BaNiO3 (P6_3mc, No. 186), point defect Be_Ni, substitution level 1/6
functional: r²SCAN
remark: doubtful: it includes the strain energy of another functional's geometry
ΔE_sub: -0.15 eV

BaRh6Si4 (P-6m2, No. 187), point defect Pb_Si (9-fold site), substitution level 1/12
functional: r²SCAN+SOC
remark: doubtful: it includes the strain energy of another functional's geometry
ΔE_sub: 3.59 eV

Mg6ZnIn2 (P-62m, No. 189), point defect Cu_Mg (12-fold site), substitution level 1/18
functional: r²SCAN
ΔE_sub: 0.50 eV

Pd5Al6 (C2/m, No. 12), point defect Zn_Al (12-fold site), substitution level 1/30
functional: HSE06
ΔE_sub: 0.52 eV

Sc3In7 (P-1, No. 2), point defect Hf_Sc (next to 10 In and 2 Sc), substitution level 1/9
functional: TM
remark: doubtful: it includes the strain energy of another functional's geometry
ΔE_sub: 0.62 eV

luzonite (Cu3AsS4), point defect N_S, substitution level 1/16
functional: MACE-MPA-0 (machine-learned potential)
ΔE_sub: 1.67 eV

SrPb2Ti3O9 (Pm, No. 6), point defect Sn_Ti (site 2 of 3), substitution level 1/6
functional: PET-OMAD-S (machine-learned potential)
ΔE_sub: 4.83 eV

LuScTa2O8 (P2, No. 3), point defect Mo_Ta (site 2 of 2), substitution level 1/4
functional: r²SCAN
ΔE_sub: 4.03 eV